Simulation summary

initially bare Si0.5Ge0.5(100), with buckled dimers (p(2×2)), after adsorbing 9.8 Br per nm² (1.23 nm² cell) was studied in r²SCAN+rVV10 (remark: a rebuilt layer, which a real surface needn't reach; from a provisional projection; one random arrangement of the alloy), where its mean ICOHP prior to modification of the retained back-bonds to Ge and Si neighbours, for surface Si later bound to 1 newly introduced Br equals -5.29 eV and its mean ICOHP of the unbroken Si–Ge and Si–Si backbonds after surface modification (surface Si bound to 1 of the added Br atoms) equals -5.37 eV.